First-principles data

crystal; symmetry; system; theory; remark; ΔE_sub [eV]
GeBi2Te4; R-3m, #166; Sb_Ge center, 1 in 4; MACE-MPA-0 (machine-learned potential); doubtful: it includes the strain energy of another functional's geometry; 0.17
Cd2HgSTe2; P3m1, #156; Bi_Te center (next to 1 Cd and 3 Hg), 1 in 8; DFT (PBEsol); -; 1.10